| formula | system | method | remark | ΔE$_{onset}$ (O K-edge XAS, relative to the same atom without the defect) [eV] | O K-edge NEXAFS centroid shift referenced to the same atom without the defect [eV] |
|---|---|---|---|---|---|
| melt-quenched amorphous InGaZnO$_4$ (quench rate 3 K/ps) | O atom (neighbours Ga at 1.78 Å (which has 4 O), Zn at 2.02 Å (4 O), In at 2.18 Å (5 O); 2.22 Å from the defect) at an O vacancy (charge +2; the missing O was bonded to 2 In and 1 Ga; nearest metals In at 2.5 Å, In at 2.6 Å, Ga at 2.6 Å, Ga at 3.2 Å and Zn at 3.2 Å) | LAK with a full core hole on r2SCAN geometries | such values missed their lab check; a learned potential made the glass | -1.06 | 0.06 |